Calculated properties

The C_O–Cl_O complex in beta-gallium oxide [C2/m, monoclinic] (charge 0, spin 1/2, on the O site with 3 Ga at a mean 1.91 Å and the O site with 4 Ga at a mean 2.01 Å, about Cs symmetry, nucleus: Cl with 3 Ga at 2.21 to 2.49 Å, part of the defect, 2.92 Å from the atom with the most spin) was studied in HSE06 hybrid DFT (remark: this charge is never the stable one), where its ³⁵Cl quadrupole coupling constant equals -17.1 MHz, its quadrupole asymmetry parameter equals 0.45, its Voronoi spin population of the atom equals 0.009 electrons and its p-projected spin magnetization within the atom's PAW sphere equals 0.008 electrons.